formula; space group; case; method; remark; DOS near EF (about ±0.4 eV) [states/eV per atom]
C14 Laves phase BaNa2; -; neutral vacancy on the sodium sublattice (VNa) (site 1 of 2), 36-atom supercell; DFT-r2SCAN; -; 0.825
NbMn4P2; P42/mnm; -; DFT-r2SCAN; -; 0.913
Ta2W2Mo; R-3m; V substituting for W, 1 in 14; DFT-r2SCAN; -; 0.611
Hf3Zr3CN5; P3m1; -; MS-B86bl; -; 0.277
Ag6Al5; Cm; neutral Al vacancy (next to 8 Ag and 4 Al), 33-atom cell; DFT-r2SCAN; -; 0.296
ordered NbW0.5Mo0.5; P4/mmm; neutral vacancy on the niobium sublattice (VNb), 32-atom supercell; DFT-r2SCAN; -; 0.726
HfTa3C3; R3m; Ti substituting for Ta (site 3 of 3), 1 in 12; DFT-r2SCAN; -; 0.391
AuV5; Cmmm; -; DFT-PBEsol; -; 1.020
Ni3Sb2As2; P21/c; cobalt-for-nickel substitution (CoNi) (8-fold site), 1 of 12 replaced; DFT (LDA); -; 0.539
Sr3Ni4Cu4; I-42m; Au substituting for Cu, 1 in 12; optB88-vdW; -; 0.760
Ga2Zn2Y; I4/mmm; lanthanum-for-yttrium substitution (LaY), with 20% lanthanum; DFT-HSE06; doubtful: differences from other cells or methods may come from unequal k-meshes, smearings or other settings; 0.229
Ga2AuPdSr; Cmme; copper-for-palladium substitution (CuPd), 1 of 6 replaced; DFT-r2SCAN; -; 0.443
Al2Cu4AgNi; R3m; neutral aluminum antisite on the copper site (AlCu) (next to 3 Ag, 6 Al, 2 Cu and 3 Ni), 32-atom supercell; r2SCAN+rVV10; -; 0.294
Ti3VAl2C2; P-3m1; -; HSEsol; -; 0.285
Zr3YC2S2; P3m1; -; DFT-HSE06; -; 0.251
AgPt2Mg4; R-3m; -; DFT (LDA); -; 0.340